First-principles data

GaS, isolated sheet, +2.4% biaxial strain in its plane by PBE => strain energy per atom 8.888 meV/atom, mean in-plane stress (σxx + σyy)/2 (negative in compression) 2.105 N/m
MgZn2O3 (Imm2, #44), +1.6% biaxial strain in the (001) plane by rigid-ion Morse (force field) => strain energy per atom 1.244 meV/atom, half-trace of the in-plane stress tensor (compression negative) 1.001 GPa
FePtPdNi (Pmmm, #47), -1.2% biaxial strain in the (010) plane by SevenNet-0 (machine-learned potential) => strain energy per atom 1.590 meV/atom, half-trace of the in-plane stress tensor (compression negative) -1.603 GPa
SnSi2Ge3 (P3m1, #156), -1.5% uniaxial strain along [1-100] by GFN1-xTB (tight binding) => strain energy per atom 1.378 meV/atom, uniaxial normal stress (compression negative) -1.063 GPa
YReRu2Si2 (Cmmm), -1% uniaxial strain along [100] by PBE => strain energy per atom 1.416 meV/atom, uniaxial normal stress (compression negative) -2.509 GPa
Pt3SeS5, isolated sheet, +0.75% biaxial strain in its plane by PBEsol => strain energy per atom 1.139 meV/atom, mean in-plane stress (σxx + σyy)/2 (negative in compression) 0.808 N/m
In3PAs2 (P3m1, #156), +3% biaxial strain in the (0001) plane by GFN1-xTB (tight binding) => strain energy per atom 13.72 meV/atom, half-trace of the in-plane stress tensor (compression negative) 2.638 GPa
Mg2CrMoO8 (Amm2, #38), -0.75% uniaxial strain along [100] by PET-OMat-S (machine-learned potential) => strain energy per atom 0.172 meV/atom, uniaxial normal stress (compression negative) -0.570 GPa
Hf3ZrO8 (P-42m, #111), +1% biaxial strain in the (001) plane by PET-MAD-S 1.6 (machine-learned potential) => strain energy per atom 4.093 meV/atom, half-trace of the in-plane stress tensor (compression negative) 5.795 GPa
BaSrZr2O6 (Pmm2), +1.5% biaxial strain in the (001) plane by PBE => strain energy per atom 6.321 meV/atom, half-trace of the in-plane stress tensor (compression negative) 4.450 GPa
MgZnO2 (Pmn21), +1.5% uniaxial strain along [001] by MACE-MPA-0 (machine-learned potential) => strain energy per atom 1.124 meV/atom, uniaxial normal stress (compression negative) 2.008 GPa
Mn3CoSi4 (R3, #146), -3% uniaxial strain along [0001] by PET-OMat-S (machine-learned potential) => strain energy per atom 11.10 meV/atom, uniaxial normal stress (compression negative) -10.61 GPa